Simulation summary

crystal	symmetry	case	functional	remark	result
beta-silicon nitride	P6_3/m	S incorporated on the N sublattice (SN), isotropic average, 1 × 10²⁰ cm⁻³ defects of charge -1 at the N(2c) site on the C_3 axis, excluding scattering by free carriers	HSE06 (partly with r²SCAN force constants) + T-matrix and Boltzmann transport	the same calculation in r2SCAN missed its lab check on dopants that give free carriers; the defect's scattering is probably a little low; this method makes the pure crystal's conductivity far too high	lattice thermal conductivity at 300 K (with only the defect's force-constant change) 113 W/(m K)
wurtzite zinc oxide	-	Pd incorporated on the Zn sublattice (PdZn), charge state +1, 3 unpaired electrons, free-carrier scattering neglected, directionally averaged	PBEsol (partly with r²SCAN force constants) + T-matrix and Boltzmann transport	the same calculation in r2SCAN missed its lab check on dopants that give free carriers; the defect's scattering is probably a little low; leaves out scattering by the defect's spin or reorientation	lattice thermal conductivity at 300 K (1e17 defects/cm³) 46.3 W/(m K); lattice thermal conductivity at 300 K (1e18 defects/cm³) 45.8 W/(m K); lattice thermal conductivity at 300 K (1e19 defects/cm³) 42.2 W/(m K); lattice thermal conductivity at 300 K (1e20 defects/cm³) 30.2 W/(m K); lattice thermal conductivity at 300 K (1e21 defects/cm³) 13.9 W/(m K)
α-alumina	-	interstitial N atom (N_i), q = +3, without phonon-carrier scattering, orientational average	PBEsol (partly with r²SCAN force constants) + T-matrix and Boltzmann transport	the same calculation in r2SCAN missed its lab check on dopants that give free carriers; the defect's scattering is probably a little low	lattice thermal conductivity at 300 K (1e17 defects/cm³) 36.4 W/(m K); lattice thermal conductivity at 300 K (1e18 defects/cm³) 36.3 W/(m K); lattice thermal conductivity at 300 K (1e19 defects/cm³) 34.8 W/(m K); lattice thermal conductivity at 300 K (1e20 defects/cm³) 26.5 W/(m K); lattice thermal conductivity at 300 K (1e21 defects/cm³) 13.6 W/(m K)
4H-silicon carbide	P6_3mc	W incorporated on the Si sublattice (WSi), 4H polytype, quasi-cubic silicon site, q = +1, 1 unpaired spin, without phonon-carrier scattering, orientation-averaged	r²SCAN + T-matrix and Boltzmann transport	this method missed its lab check on dopants that give free carriers; the defect's scattering is probably a little low; leaves out scattering by the defect's spin or reorientation; rough, as it's largely extrapolated to long waves; rough, as its electronic state depends on the k-points	lattice thermal conductivity at 300 K (1e21 defects/cm³) 35.0 W/(m K)
bixbyite In2O3	Ia-3	Be on In's site, C2-symmetric In site, charge +3, Be relaxed off the site, no free-carrier scattering, 1e20 defects/cm³	PBEsol (partly with r²SCAN force constants) + T-matrix and Boltzmann transport	the same calculation in r2SCAN missed its lab check on dopants that give free carriers	lattice thermal conductivity at 300 K (with only the defect's mass change) 12.2 W/(m K)
indium gallium zinc oxide	R3m	Ag incorporated on the In sublattice (AgIn), ordered supercell, charge state 0, 2 unpaired spins, isotropic average	HSE06 (partly with r²SCAN force constants) + T-matrix and Boltzmann transport	the same calculation in r2SCAN missed its lab check; leaves out scattering by the defect's spin or reorientation; the change in the bonds probably reaches beyond the atoms calculated; the real, disordered material conducts heat much less well	lattice thermal conductivity at 300 K (1e17 defects/cm³) 24.6 W/(m K); lattice thermal conductivity at 300 K (1e18 defects/cm³) 24.6 W/(m K); lattice thermal conductivity at 300 K (1e19 defects/cm³) 24.5 W/(m K); lattice thermal conductivity at 300 K (1e20 defects/cm³) 23.3 W/(m K); lattice thermal conductivity at 300 K (1e21 defects/cm³) 18.1 W/(m K)
zinc-blende BP	F-43m	interstitial C, neutral	HSE06 (partly with r²SCAN force constants) + T-matrix and Boltzmann transport	the same calculation in r2SCAN missed its lab check; rough, as it's largely extrapolated to long waves; from a small supercell, whose images affect the defect strongly	lattice thermal conductivity at 300 K (1e21 defects/cm³) 39.9 W/(m K)
AlSb	F-43m	Zr on Al's site, charge +1, no free-carrier scattering, 1e20 defects/cm³	r²SCAN + T-matrix and Boltzmann transport	this method missed its lab check on dopants that give free carriers; the defect's scattering is probably a little low	lattice thermal conductivity at 300 K (with only the defect's force-constant change) 24.4 W/(m K)
diamond (carbon)	-	Cr on a lattice site (CrC), charge state -1, 1 unpaired electron, free-carrier scattering neglected	HSE06 (partly with r²SCAN force constants) + T-matrix and Boltzmann transport	the same calculation in r2SCAN missed its lab check on dopants that give free carriers; leaves out scattering by the defect's spin or reorientation; rough, as its electronic state depends on the k-points	lattice thermal conductivity at 300 K (1e17 defects/cm³) 2590 W/(m K); lattice thermal conductivity at 300 K (1e18 defects/cm³) 2410 W/(m K); lattice thermal conductivity at 300 K (1e19 defects/cm³) 1680 W/(m K); lattice thermal conductivity at 300 K (1e20 defects/cm³) 649 W/(m K)
alpha-gallium oxide	R-3c	W incorporated on the Ga sublattice (WGa), q = +3, without phonon-carrier scattering, orientational average	HSE06 (partly with r²SCAN force constants) + T-matrix and Boltzmann transport	the same calculation in r2SCAN missed its lab check on dopants that give free carriers; the defect's scattering is probably a little low	lattice thermal conductivity at 300 K (1e17 defects/cm³) 14.7 W/(m K); lattice thermal conductivity at 300 K (1e18 defects/cm³) 14.6 W/(m K); lattice thermal conductivity at 300 K (1e19 defects/cm³) 14.1 W/(m K); lattice thermal conductivity at 300 K (1e20 defects/cm³) 11.3 W/(m K); lattice thermal conductivity at 300 K (1e21 defects/cm³) 6.03 W/(m K)
MgO	Fm-3m	Bi on Mg's site, charge +3, no free-carrier scattering, 1e20 defects/cm³	PBEsol (partly with r²SCAN force constants) + T-matrix and Boltzmann transport	the same calculation in r2SCAN missed its lab check on dopants that give free carriers; the defect's scattering is probably a little low	lattice thermal conductivity at 300 K (free paths limited by boundaries to 20 nm) 14.8 W/(m K); lattice thermal conductivity at 300 K (free paths limited by boundaries to 100 nm) 21.2 W/(m K); lattice thermal conductivity at 300 K (free paths limited by boundaries to 1000 nm) 26.3 W/(m K)
diamond-cubic germanium	Fd-3m	Nb on a lattice site (NbGe), charge state +1, Nb relaxed off-center, resembling an interstitial–vacancy pair, free-carrier scattering neglected	PBEsol (partly with r²SCAN force constants) + T-matrix and Boltzmann transport	the same calculation in r2SCAN missed its lab check on dopants that give free carriers; rough, as it's largely extrapolated to long waves; rough, as its electronic state depends on the k-points; the host's gap nearly or wholly closes in this functional; rough, as an atom is too loosely held to be harmonic; the force constants are rough; sensitive to a small gap between the defect's levels	lattice thermal conductivity at 300 K (1e21 defects/cm³) 6.25 W/(m K)